β-Ga2O3 (C2/m), S on O's site next to a vacancy of Ga, charge 0, spin 1/2, on the Ga site with 4 O at a mean 1.84 Å and the O site with 3 Ga at a mean 1.87 Å, about C1 symmetry, nucleus: O with 3 Ga at 1.92 to 1.98 Å, 2.4 Å from the atom with the most spin by DD-PBE0 on HSE06 geometries (remark: a lower, rearranged state exists; the sign means little, as η is near 1) => ¹⁷O CQ -1.19 MHz
clean c-TaN(100) with a distorted structure, O atom (bonded to C, and to Ta of the surface) of intact adsorbed EtCOOH, adsorbate coverage of 0.65 per nm² by PBEsol ΔSCF on r²SCAN+rVV10 geometries (remark: not checked against measurements; the thin slab distorts; the surface is metastable, as it has a lower form; the slab is probably too thin, so it may be 0.4 eV off; at best metastable, as a reacted form is lower) => core-level O 1s binding-energy shift (relative to O bonded to C in gaseous EtCOOH, after adding the adsorbate-free surface's work function) -2.77 eV
amorphous ternary oxide containing indium and zinc in a mole ratio of 1 to 5, O atom (bonded to 4 Zn at 1.92 to 2.06 Å), non-defective cell, melt-quench realization 6 by r2SCAN meta-GGA (remark: such values missed their lab check; a learned potential made the glass; the sign means little, as η is near 1) => NQCC C_Q for ¹⁷O -2.23 MHz, EFG tensor asymmetry 0.99
an Al vacancy near the interface of SiO2 on the polar faces of Al0.25Ga0.75N, 1.4 Å into the Al0.25Ga0.75N from interface 2, the N face, (000-1), of Al0.25Ga0.75N against SiO2, at a site bonded to 4 N, Fermi level at the VBM of Al0.25Ga0.75N, against fcc Al by r2SCAN meta-GGA (remark: one site in one model; not checked against measurements) => formation energy (q = -1) 10.03 eV, formation energy (q = -2) 11.65 eV, formation energy (q = -3) 14.11 eV
the reaction (CH3)2NNH2* → N(CH3)2* + NH2* on Ir(111) precovered with 2.9 PF3 per nm², 1.03 nm² cell by harmonic transition-state theory on r²SCAN+rVV10//rev-vdW-DF2 (remark: the same calculation in rev-vdW-DF2 missed its lab check on clean surfaces' barriers; any barrier to entering the layer is left out; may be too fast, as any rise to the separated fragments isn't counted) => log10 of the reactive sticking coefficient at 300 °C, neglecting site blocking by the layer 0.0
surface step ZrBr4* + AlI2* → AlBrI2* + ZrBr3* at the Al-terminated (110) facet of D0_23-type ZrAl3 by r²SCAN+rVV10//rev-vdW-DF2 (remark: the same calculation in rev-vdW-DF2 missed its lab check; further bonds break past the saddle) => activation energy relative to the separately adsorbed reactants 0.81 eV
α-quartz SiO2(0001) after exchange of 1.4 O/nm² for Cl at a Cl:O ratio of 2:1, starting from the bare siloxane termination, reaction O(surface) + Cl2(g) → 2 Cl(surface) + 1/2 O2(g), surface unit cell of 1.44 nm² by r²SCAN+rVV10 (remark: not checked against measurements; a rebuilt layer, which a real surface needn't reach) => mean differential reaction energy over the range from zero to this coverage 0.67 eV
bare Ag(111), surface Ag atom (bonded to 9 Ag, and to N of the adsorbate; level with the adsorbate-free surface's top heavy atom; one of 2 alike) beside the adsorbed product of the step N2H4 → NHNH2* + H* (N2H4 dissociates at a bond to H), coverage 0.87 per nm² by r²SCAN ΔSCF on r²SCAN+rVV10 geometries (remark: the product may have lower forms) => Ag 3d5/2 binding energy (referenced to the Fermi level, calibrated to one measured line) 368.05 eV, Ag 3d5/2 chemical shift referenced to the substrate's own Ag 3d5/2 line -0.26 eV, initial-state contribution to the Ag 3d5/2 core-level shift relative to the substrate peak -0.34 eV, final-state component of the Ag 3d5/2 CLS (referenced to the substrate line) 0.08 eV